DFT results

[r²SCAN] InGaZnO4 (amorphous), In atom (bonded to 6 O; 3.38 Å from the defect) at an O vacancy holding one H (charge +1; as H on metal; the missing O was bonded to 1 In, 1 Ga and 1 Zn; nearest metals In at 1.9 Å, Ga at 2.3 Å, Zn at 2.4 Å, In at 2.8 Å and In at 3.4 Å) (remark: such values missed their lab check, which had only other elements; a learned potential made the glass): quadrupole coupling C_Q of ¹¹⁵In = -207 MHz, field-gradient asymmetry η = 0.48